diffusion of the Ti vacancy in bulk rock-salt TiN by RPBE (remark: not checked against measurements) → migration energy 3.53 eV
pristine surface of amorphous InGaZnO4, Ga atom (in C4H10Ga; bonded to 2 C, and to 2 O of the surface) of reacted GaEt3 (split into C4H10Ga (on O) and C2H5 (on Ga)), at a coverage of 0.86/nm² by PBEsol ΔSCF on r²SCAN+rVV10 geometries (remark: its lab check passed, but had no case like this; one small patch, and a learned potential made the glass; other products may be lower) → Ga 2p3/2 binding energy shift relative to the substrate peak -0.72 eV
Co(0001) with adsorbed SiH2CH3 by RPBE//rev-vdW-DF2 (remark: the same calculation in rev-vdW-DF2 missed its lab check) → reaction energy to form it from the gases CH4, SiH4 and H2 -0.66 eV
Si(001)-(2×1):Cl at an in-plane strain of +3.0%, reaction SiCl2(g) + Cl* → SiCl3* (insertion in a surface bond) at a surface Si atom, 2.51 nm² slab cell by r²SCAN+rVV10 (remark: not checked against measurements) → adsorption energy before reaction (negative if bound) -0.27 eV, ΔE_rxn from the separated reactants to the product -1.84 eV